## α-cristobalite SiO2(101) with 4.9 single silanols per nm², surface O atom (bonded to Si, and to Sn of the adsorbate; level with the adsorbate-free surface's top heavy atom) beside reacted Sn(iPr)(NMe2)3 (turned into C9H27N3Sn (with H2 from the slab, on O)), coverage 0.61 per nm²
r2SCAN+rVV10 results
remark: other products may be lower
bond length d(O-Si): 1.59 angstrom
distance from surface O to the bonded Sn atom of the adsorbate: 2.05 angstrom